DFT results

According to GGA-PBEsol, H at the Σ7 (21-30)[0001] symmetric tilt grain boundary in hcp Ru (1.64 solute atoms per nm²) (remark: the same calculation in r2SCAN missed its lab check) has a segregation energy from its most stable site in bulk Ru (negative if bound) (most stable site) of -0.31 eV.